ordered In0.25Ga0.75Se [P3m1, #156], (0001)-plane biaxial strain: -1% | SevenNet-l3i5+D3(BJ) (machine-learned potential) | volume 25.3 Å³/atom
Ba2TiSnO6 [P4/mmm], -0.5% biaxial strain in the (001) plane | rigid-ion Morse (force field) | volume 13.4 Å³/atom
TiTa [P3m1], at 3 GPa | EAM (force field) | volume 17.3 Å³/atom
TiPt7Si8 [Pm, #6] | MACE-MPA-0 (machine-learned potential) | volume 15.2 Å³/atom